formula  case  method  remark  net growth per cycle (GPC) of Rh at 300 °C [atoms/nm²]  net growth per cycle (GPC) of Rh at 400 °C [atoms/nm²]
thermal ALD of Rh on Rh(111) using Rh(CH₂CHCH₂)₃ and HCHO  doses: 10 Pa for 2 s then 100 Pa for 10 s, with 5 s purges  a mean-field microkinetic model on rev-vdW-DF2 (worse than guessing on published processes)  this model missed its lab check; the model has no sink for the precursor's carbon, so any that stays limits growth; self-limited growth, with solid C favoured  0.42  1.2